## LiSnSb (Cmc21), (100) surface, 4.3 Å film
DFT-PBEsol results
surface energy per unit area: 0.47 J m-2

## Ca3Au (Pnma, No. 62), (010) slab, 9.7 Å film
DFT-PBEsol results
surface energy per unit area: 0.55 J m-2

## FeCoPd (I4mm, No. 107), (100) slab, 5.8 Å film
DFT-PBE results
surface energy per unit area: 1.62 J m-2

## GaAlO3 (R-3, No. 148), (0001) slab, 4.4 Å film
SevenNet-l3i5 (machine-learned potential) results
surface energy per unit area: 0.99 J m-2

## Cd2PCl (R3m, No. 160), (11-20) slab, 4.3 Å film
WC results
remark: doubtful: it includes the strain energy of another functional's geometry
surface energy per unit area: 0.28 J m-2

## Mg2CdZn2Te5 (Imm2, No. 44), (010) slab, 8.9 Å film
DFT (r2SCAN) results
surface energy per unit area: 0.32 J m-2

## Cd2SSe (P3m1, No. 156), (11-20) slab, 6.4 Å film
PET-MAD-S 1.6 (machine-learned potential) results
surface energy per unit area: 0.39 J m-2

## ferroelectric LiNbO3, (11-20) slab, 5.1 Å film
SevenNet-l3i5 (machine-learned potential) results
surface energy per unit area: 0.78 J m-2

## Ti2CN (P-3m1, No. 164), (10-10) slab, 10.4 Å film
DFT-PBE results
surface energy per unit area: 2.36 J m-2

## NaLiAl2O4 (C2/m, No. 12), (010) slab, 4.3 Å film
DFT-PBE results
remark: doubtful: it includes the strain energy of another functional's geometry
surface energy per unit area: 1.77 J m-2

## Au (Fm-3m, No. 225), (311) slab, 6.2 Å film
PET-OMat-S (machine-learned potential) results
surface energy per unit area: 0.79 J m-2
measured: Au (fcc, Fm-3m): mean surface energy 1.4 J/m²

## monoclinic Ag2CO3, (001) slab, 14.8 Å film
DFT-PBEsol results
surface energy per unit area: 0.40 J m-2

## K2RbCl3 (I4/mmm, No. 139), (110) slab, 9.5 Å film
DFT-PBEsol results
surface energy per unit area: 0.12 J m-2

## monoclinic AlNbO4, (100) slab, 11.7 Å film
SevenNet-0 (machine-learned potential) results
surface energy per unit area: 1.28 J m-2

## pyrite-type OsS2 (Pa-3), (001) surface, 8.5 Å film
DFT-PBE results
surface energy per unit area: 1.34 J m-2

## Zn2SSe (R3m), (11-20) surface, 3.9 Å film
DFT-PBEsol results
surface energy per unit area: 0.36 J m-2

## alpha-quartz SiO2 (P3221, No. 154), (0001) slab, 9.1 Å film
MACE-MPA-0 (machine-learned potential) results
surface energy per unit area: 2.20 J m-2
measured: SiO2 (quartz, P3121): mean surface energy 0.78 J/m² (powder)

## LaIrGe3 (I4mm, No. 107), (100) slab, 4.4 Å film
DFT (r2SCAN) results
surface energy per unit area: 1.11 J m-2

## CoFe (Cmmm, No. 65), (010) slab, 12.0 Å film
PET-OMat-S (machine-learned potential) results
surface energy per unit area: 2.30 J m-2

## NbC (F-43m, No. 216), (110) slab, 5.1 Å film
DFT (LDA) results
remark: doubtful: it includes the strain energy of another functional's geometry
surface energy per unit area: 2.30 J m-2
measured: NbC (Fm-3m): mean surface energy 2.35 J/m²

## Au3Cd2 (C2/m, No. 12), (001) slab, 14.2 Å film
DFT-PBEsol results
surface energy per unit area: 0.94 J m-2

## TaTi (Pm-3m, No. 221), (110) slab, 4.6 Å film
EAM (force field) results
surface energy per unit area: 1.60 J m-2

## Zr6CN5 (Cmmm, No. 65), (010) slab, 6.9 Å film
DFT-PBE results
remark: doubtful: it includes the strain energy of another functional's geometry
surface energy per unit area: 1.31 J m-2

## Pb2SeTe (R-3m, No. 166), (11-20) slab, 4.4 Å film
PET-OMAD-S (machine-learned potential) results
surface energy per unit area: 0.25 J m-2

## BiNbO4 (P2/c), (010) surface, 17.2 Å film
MACE-MPA-0+D3(BJ) (machine-learned potential) results
surface energy per unit area: 0.68 J m-2

## In2Al5 (C2/m, No. 12), (100) slab, 8.9 Å film
RPBE results
surface energy per unit area: 0.71 J m-2

## PdAu (R-3m, No. 166), (11-20) slab, 4.2 Å film
PET-OMat-S (machine-learned potential) results
surface energy per unit area: 1.29 J m-2

## Al2CS (R3m, No. 160), (11-20) slab, 13.8 Å film
SevenNet-0 (machine-learned potential) results
surface energy per unit area: 0.86 J m-2

## cubic Rb2Se, (110) slab, 11.5 Å film
DFT-PBE results
surface energy per unit area: 0.21 J m-2

## theta-Al2O3, (100) slab, 11.6 Å film
DFT (LDA) results
remark: doubtful: it includes the strain energy of another functional's geometry
surface energy per unit area: 1.18 J m-2
measured: Al2O3 (phase not stated): mean surface energy 0.905 J/m² (polycrystal)

## baddeleyite (ZrO2), (010) slab, 7.8 Å film
DFT-PBEsol results
surface energy per unit area: 2.46 J m-2
measured: ZrO2 (monoclinic, P21/c): mean surface energy 1.9 J/m² (surface enthalpy, derived from calorimetric data)

## AgP2 (P21/c, No. 14), (001) slab, 14.5 Å film
DFT-PBE results
surface energy per unit area: 0.90 J m-2